Computed values

| Compound | Space group | System | Method | Remark | Result |
|---|---|---|---|---|---|
| amorphous InZnO_x (In/Zn = 1/3) | - | O atom (bonded to 3 Zn; 2.91 Å from the defect) at an O vacancy holding one H (charge -1; as H on metal; the missing O was bonded to 4 Zn; nearest metals Zn at 1.3 Å, Zn at 1.7 Å, Zn at 1.7 Å, Zn at 2.8 Å and In at 3.3 Å) | DFT (r2SCAN) | such values missed their lab check; a learned potential made the glass; it may ionize in a larger cell; metals trap two of the electrons, and in HSE06 such forms are almost never as stable as charge +1; includes a lasting rearrangement of the glass | electric quadrupole coupling constant C_Q of the O-17 nucleus -2.75 MHz; quadrupolar asymmetry 0.63 |
| the gas-phase reaction SiH3(CH2Ph) → SiH2 + toluene | - | - | PBE0-D3(BJ) | - | enthalpy of reaction at 298 K 239.3 kJ mol⁻¹; ΔrS(298 K, 1 bar) 166 J/(mol K) |
| NiAl (nickel monoaluminide) | Pm-3m, cubic | randomly distributed N interstitials, 11.8 per 100 lattice sites | r2SCAN on PBEsol geometries | - | N(EF) 0.34 states/(eV atom) |
| amorphous SiO2 with 4.1 OH per 100 Å² of surface | - | reaction O-[C2H6ClSi]* + MoO2Cl2 → O-MoOCl2(O[C2H6ClSi])* at a full inhibitor layer of dichlorodimethylsilane (bound by SiMe2Cl2 + H* → SiC2H6Cl* + HCl; 2.8 per nm²), 1.45 nm² cell, gas at 10 Pa | transition-state theory on ωB97M-V//r2SCAN+rVV10 | not checked against measurements; one patch of a glass that a learned potential made; the product can fall back, so it assumes a further step that takes 1 s; the slab has a lower form; with estimated vibrations | log10 of the net rate per site in s⁻¹ at 250 °C, ignoring competing reactions -12.5; log10 of the net rate per site in s⁻¹ at 400 °C, ignoring competing reactions -12.0; log10 of the net rate per site in s⁻¹ at 550 °C, ignoring competing reactions -12.4 |
| cyclo[CH(SiI)CHCHCHCH]* → cyclo[CH(Si)CHCHCHCH]* + I* on the Sc/Si-terminated ScSi(010) surface (axes c < a < b) | - | - | rev-vdW-DF2 | this method missed its lab check; the path may rise further; a lower path, on which other bonds change too, may exist; the barrier may be far too high, as the path may not begin at the reactant's lowest pose; only an estimate, as no saddle converged | Ea from the adsorbed reactant 0.79 eV |
| gas-phase reaction [Ta(OH)5]2 → 2 Ta(OH)5 | - | - | CCSD(T)//PBE0-D3(BJ) | not checked against measurements | reaction enthalpy for dissociation at 298 K 159.0 kJ mol⁻¹ |
| perovskite CaHfO3 | - | (001) film at +1% biaxial strain, space group P21/m, pseudocubic axes a ≤ b | DFT (LDA) | the same calculation in r2SCAN+rVV10 missed its lab check; r2SCAN+rVV10 missed a lab check of how strain shifts anatase's soft mode | soft phonon frequency for polarization along a 111 1/cm; soft-mode frequency (E ∥ b) 80 1/cm; frequency of the soft mode polarized along c 180 1/cm; relative weight of the soft mode in the phonon part of the permittivity (E ∥ a) 0.11; b-axis soft-mode contribution normalized to the b-axis ionic dielectric constant 0.28; relative weight of the soft mode in the phonon part of the permittivity (E ∥ c) 0.17 |
| NO adsorbed on W(110), with half a layer of O in threefold hollows (2×1) | - | coverage 0.88 per nm², intact | r2SCAN+rVV10 | - | shortest O-W bond length between adsorbate and surface 2.04 Å; shortest N-W bond length between adsorbate and surface 2.00 Å; largest N-O bond length change upon adsorption 0.306 Å |
| amorphous Si40C44H60 (SiC:H, [H] = 42 at.%) | - | reaction Si-Si + H2O → Si-OH + H-Si of one molecule with one Si-Si bond, at one 2.4 Å bond picked for a low transition state, with the attacked Si bonded to 3 C and 1 Si, and the leaving Si to 3 C and 1 Si at angles of 96°, 101° and 118° to the bond | r2SCAN+rVV10 | this method missed its lab check on reaction energies; the glass is a bond-switching model | ΔGr (T = 25 °C, pi = 1 bar for every gas) 0.15 eV; ΔGr (T = 400 °C, pi = 1 bar for every gas) 0.78 eV; ΔGr (T = 900 °C, pi = 1 bar for every gas) 1.59 eV |
| polar orthorhombic (Pca21) ZrO2 with Sn on 25% of the cation sites | - | stress-free, one quasi-random Zr24Sn8O64 cell, single domain, axis 1 the long one and 3 along the polarization as counted from fluorite | r2SCAN+rVV10 | not checked against measurements | second-order elastic constant C44 82 GPa; second-order elastic constant C55 48 GPa; second-order elastic constant C66 104 GPa |
| w-Al0.67Sc0.33N:Y with Y at 2.08% of cation sites | - | stress-free, one quasi-random Al31Sc16YN48 cell | DFT-PBEsol | the same calculation in r2SCAN+rVV10 missed its lab check | high-frequency relative permittivity ε∞ perpendicular to c 5.48; electronic dielectric constant along [0001] 5.77 |
| cyclo[CH(SiCl)CHCHCHCH] adsorbed on Si-terminated C49-TiSi2(021) (axes a < c < b) | - | - | r2SCAN+rVV10//rev-vdW-DF2 | the same calculation in rev-vdW-DF2 missed its lab check | E_form using HCl, SiH4, CH4 and H2 gases as references 4.33 eV |
| NiSi(010) (Pnma, b < a and b < c) with 0.9 H atoms per nm² adsorbed on the clean surface | - | reaction H(g) → H(surface), 1.13 nm² cell | r2SCAN+rVV10 | not checked against measurements; the starting surface has a lower form | ΔEr averaged over coverage from 0 to this value -3.00 eV |
| hexagonal boron nitride | - | Ni interstitial | r2SCAN+rVV10 | a lower state may be missing | number of unpaired electrons per defect of charge +2 2; number of unpaired electrons per defect of charge +1 1; number of unpaired electrons per defect of charge 0 0.0; number of unpaired electrons per defect of charge -2 0.0; Ni local moment for q = +2 (PAW sphere) 1.43 μB; Ni local moment for q = +1 (PAW sphere) 0.88 μB |
| 8-formula-unit SrTiO3 perovskite supercell with 4 Ba substituted for Sr | - | one quasi-random cell, (001) film at +2% biaxial strain, space group Ama2, pseudocubic axes a ≤ b | PBEsol on r2SCAN+rVV10 geometries | this method missed its lab check; for one orientation of the dopants | ε∞,aa 5.60; high-frequency dielectric constant along b 5.60; clamped-ion dielectric constant in the c direction 6.14 |
| gas-phase dissociative electron attachment e⁻ + MoMeF3 → MoMeF2⁻ + F | - | - | r2SCAN-D4//ωB97X-D3(BJ) | not checked against measurements | thermochemical onset at 0 K 4.24 eV |
| InGaZnO4 with an amorphous structure | - | O atom (of a hydroxyl; neighbours Zn at 1.96 Å (which has 4 O), Zn at 2.14 Å (5 O), Ga at 2.30 Å (6 O); H at 0.983 Å; 0.98 Å from the defect) at interstitial H (charge +1; as a hydroxyl; nearest metals Ga at 2.5 Å, Zn at 2.5 Å, Zn at 2.7 Å, Ga at 2.8 Å and Ga at 3.0 Å), 1 eV broadening, energy scale calibrated to ZnO's measured peak | r2SCAN with half a core hole | not checked against measurements; a learned potential made the glass; includes a lasting rearrangement of the glass | absolute height of the 1st of 3 peaks in the oxygen K-edge absorption spectrum 0.88 Mb; oxygen K-edge photoabsorption cross section at peak 2 of 3 1.33 Mb; photoabsorption cross-section σ at the 3rd of 3 O K-edge peaks 0.46 Mb |
| hydroxylated (-111) surface of monoclinic ZrO2, bearing 4.5 bridging OH groups per square nanometre | - | reaction O-H* + SiH2(NEt2)2 → O-SiH2(NEt2)* + HNEt2 (first ligand exchange), 1.33 nm² cell | rev-vdW-DF2//r2SCAN+rVV10 | r2SCAN+rVV10 missed its lab check on barriers; a higher saddle may lie on the way; the by-product is still bonded | Ea,rev (from adsorbed products) 0.03 eV |
| H3O⁺-assisted hydrolysis of ScF2(H2O)–OSc(OH)2(H2O) (a cluster mimicking Sc2O3) at the Sc–O bond in water | - | 3 further explicit waters, etchant at 1 mol/L, hydrolysis | r2SCAN-D4/SMD//B3LYP-D4 | this method missed its lab check; the metal has fewer neighbors than in many solids, so may react far more easily than its film; the metal may hold too few waters; ωB97M-V's barriers on metals are below measured ones; forms with a further bridge, which can be much lower, were left out | ΔG‡(25 °C, largest rise from reactants or any earlier minimum) 47.1 kJ mol⁻¹; log10 of the Eyring rate constant per bond (s⁻¹) at 25 °C and 1 M etchant 4.5 |
| hydroxyl-covered β-Ga2O3(010) slab with 5.8 terminal and 5.8 bridging OH per nm² of surface | - | C atom (in C6H6N; bonded to N and 2 C) of the adsorbed product of the step OH* + aniline → NHPh* + H2O, coverage 0.73 per nm² | r2SCAN ΔSCF on r2SCAN+rVV10 geometries | its lab check passed, but had no case like this; the product may have lower forms | carbon 1s ionisation energy referred to the adsorbate-free surface's vacuum level after calibration against a single measured line 290.02 eV |
| P adatom on Al/Sc-terminated Al3Sc(111) | - | - | rev-vdW-DF2 | - | adsorbate net charge from Bader charge analysis -1.88 e; ΔΦ (after minus before adsorption) at one adsorbate per 1.16 nm² -0.05 eV; highest harmonic vibrational frequency of the adsorbate 244 1/cm |
| zinc-blende InP | F-43m | vacancy of In, charge 0, spin 1/2, about Cs symmetry, nucleus: P with 4 In at 2.54 to 2.62 Å, 6.15 Å from the atom with the most spin, mean of 2 alike | hybrid DFT (HSE06) | a lower, rearranged state exists; the state is in doubt; the isotropic part lacks core polarization | ³¹P Fermi contact hyperfine constant 148 MHz; dipolar ³¹P hyperfine coupling T (A∥ = A_iso + 2T) 8.88 MHz |
| amorphous InGaO_x (In/Ga = 3/1) | - | 13 O atoms (those within 4 Å of the defect) at an O vacancy holding one H (charge +1; as H on metal; the missing O was bonded to 3 In and 1 Ga; nearest metals In at 2.1 Å, In at 2.4 Å, In at 2.5 Å, Ga at 3.2 Å and Ga at 3.4 Å) | DFT (r2SCAN) | not checked against measurements; a learned potential made the glass; includes a lasting rearrangement of the glass; without the cell's charged background, about 0.2 eV higher per unit of positive charge | average O 1s XPS binding-energy shift (initial-state approximation, referenced to the same atoms without the defect) -0.03 eV |
| TS2 structure for aqueous-phase Si–O scission of Si(OH)3-OSi(OH)F2 (a molecular model of SiO2) by the OH⁻ anion | - | 3 further explicit waters, etchant at 1 mol/L, associative path; at this point: Si-O breaks | ωB97M-V/SMD//B3LYP-D4 | - | Wiberg bond index (WBI) for the Si-O bond to the departing group 0.23; IAO atomic charge at the Si centre 1.90 e; IAO charge on the leaving O -1.06 e |